First-principles data

## As on Ga's site with added H near the interface of Al2O3 on cation-terminated In0.5Ga0.5As(001), 0.6 Å into the In0.5Ga0.5As from interface 1, its upper cation-terminated (001) face against Al2O3
HSE06 hybrid DFT results
remark: one site in one model; one charge is only metastable; the passivant doesn't stay bonded at the defect; includes a wider rearrangement of the stack; this method missed its lab check
transition level above valence band of In0.5Ga0.5As (+3/+1): -0.10 eV
transition level above valence band of In0.5Ga0.5As (+2/+1): -0.51 eV
transition level above valence band of In0.5Ga0.5As (+1/0): 0.94 eV

## P on In's site near the interface of pseudomorphic In0.5Ga0.5As on InP(001), 3.8 Å into the InP from interface 1, at a site bonded to 4 P
HISS results
remark: one site in one model; the same calculation in HSE06 missed its lab check
transition level above valence band of In0.5Ga0.5As (+2/+1): 0.56 eV
transition level above valence band of In0.5Ga0.5As (+1/0): 0.69 eV